Computed values

clean Co(0001), ordered monolayer of the thiol C18H38S (R-SH → RS* + ½ H2, R = octadecyl), molecular coverage 4.76 nm⁻², 1 per periodic cell by r2SCAN+rVV10 on rev-vdW-DF2 geometries (remark: this kind of calculation missed its lab check; such changes were mostly too negative) → work function shift relative to the uncoated surface -1.93 eV
H2O* → OH* + H* step on the (10-15) facet of Ru precovered with 1.2 DMBD per nm², 1.69 nm² cell, dmbd: 2,3-dimethylbutadiene by rev-vdW-DF2 (remark: this method missed its lab check on clean surfaces' barriers) → forward activation barrier from the adsorbed reactant 0.48 eV, activation energy of the reverse reaction from the separately adsorbed products 1.42 eV
Q³ α-cristobalite SiO2(101) surface (4.9 SiOH nm⁻²), band of the Si-O stretch of O bonded to Ru and Si (mixed with the motion of the slab's own bonds; one mode per cell) at the reacting site after the step O-H* + Ru(EtCp)(dmpd) → O-Ru(dmpd)* + EtCpH (dmpd = 2,4-dimethylpentadienyl), 1.6 nm² supercell by PBEsol (remark: not checked against measurements; the product may have lower forms; rough, from few k-points) → absolute IR intensity A per cell (E ∥ surface, both directions summed) 300 km/mol
AuAl2 (Fm-3m), free-standing 2.9 nm thick (100) film, 19 atomic layers, both faces Al-terminated, 300 K, current along [011] by r2SCAN (remark: not checked against measurements) → ballistic conductance divided by width (Gb/W) 27.4 G₀/nm, G_ballistic/A 0.733 ×10¹⁵ S/m², Sharvin conductance per unit area relative to the bulk value 1.03, bulk-normalized conductivity (CRTA, same τ as bulk) 0.866
gallium zinc oxide (amorphous, 1 Ga per 1 Zn), Zn atom (bonded to 4 O; 3.48 Å from the defect) at an O vacancy with one H 2.8 Å away (charge -1; as H on metal; the missing O was bonded to 2 Ga and 1 Zn; the metals nearest to the vacant site are Ga at 1.5 Å, Zn at 1.9 Å, Ga at 2.1 Å, Zn at 3.3 Å and Ga at 3.4 Å) by r2SCAN (remark: such values missed their lab check; a learned potential made the glass; metals trap two of the electrons) → QCC C_Q for Zn-67 24.4 MHz, η (EFG) 0.48
SiHF adsorbed on Ir(100) by rev-vdW-DF2 (remark: this method missed its lab check) → ΔEf (vs. HF(g), SiH4(g), H2(g)) -3.18 eV
Pca2₁ ZrO2 with Ga on 3.12% and V on 3.12% of the cation sites, no applied stress, random alloy modelled by one Zr30GaVO64 SQS, single-domain, axis convention: 1 the longest axis, 3 parallel to P on the fluorite-referenced branch by PBEsol (remark: not checked against measurements) → C44 72 GPa, C55 68 GPa, C66 100 GPa
tetragonal (P42/nmc) ZrO2 with Na on 6.25% of the cation sites and compensating vacancies on 4.69% of the O sites, stress-free, one quasi-random Zr30Na2O61 cell by r2SCAN+rVV10 → ρ 5.830 g/cm³, effective polar-mode frequency 245 1/cm
α-aluminum(III) oxide (R-3c, no. 167), Ga_Al-V_Al, charge -2, spin 1/2, about C1 symmetry, nucleus: Ga with 6 O at 1.81 to 2.19 Å, part of the defect, 4.13 Å from the atom with the most spin by r2SCAN on HSE06 geometries → ⁶⁹Ga quadrupole coupling constant -17.1 MHz, Voronoi atomic spin population ρ 0.000 electrons
cristobalite-like germanium(IV) selenide (I-42d, no. 122), point defect Ni_Ge by HSE06 (remark: less sure for a partly filled d or f shell; the host's gap may be too narrow; this method missed its lab check) → trap level Et − Ev (-/0) 0.47 eV, trap depth Ec − Et (-/0) 1.98 eV, trap level Et − Ev (2-/-) 1.20 eV, trap depth Ec − Et (2-/-) 1.25 eV
O vacancy near the interface of HfO2/SiO2 on Si(001) (model 2), 1.0 Å into the amorphous SiO2 from interface 3, the second interface of SiO2 with HfO2, at a site bonded to 2 Si, Fermi level at the VBM of Si, against O2 molecules by HSE06 (remark: one site in one model; not checked against measurements) → formation energy (q = +1) 6.30 eV, formation energy (q = 0) 5.67 eV
c-boron nitride, C_B-Si_B, charge +1, spin 1/2, about Cs symmetry, nucleus: B with 4 N at 1.54 to 1.57 Å, 2.32 Å from the atom with the most spin, mean of 2 alike by HSE06 (remark: this charge is never the stable one; in a test radical the isotropic part was over 25% off the all-electron value) → smallest-magnitude principal value of the ¹¹B hyperfine tensor 17.6 MHz, boron-11 HFC principal value (second largest in magnitude) 19.4 MHz, principal ¹¹B hyperfine coupling constant with the largest absolute value 23.1 MHz, core polarisation term of the ¹¹B isotropic HFCC -0.71 MHz